HSE06 run on MnAlSn (Pnma) finished: atomic volume = 15 Å3/atom
LDA run on LaTiZnGe2 (I-4m2) finished: DOS within ~0.2 eV of EF = 0.840 states/eV per atom, max. atomic spin moment ms = 0.000 Bohr magnetons
BEEF-vdW run on Ru₃Al₅ (P6̄m2) finished: calculated band gap Eg = 0.0 eV
HSE06 run on Ga4AlSbAs4 (R3m) finished: formation energy per atom = -0.4 eV atom⁻¹